DFT results

When EuIr3B2 [P6/mmm] is calculated with DFT (r2SCAN), the magnetic moment is 1.1 Bohr magnetons per atom.

When Mn2Fe4AlIn5 [I4/mmm] is calculated with HSE12 (remark: doubtful: it relaxed to a cell whose proportions differ from the given one's by over 8%), the magnetic moment is 1.7 Bohr magnetons per atom.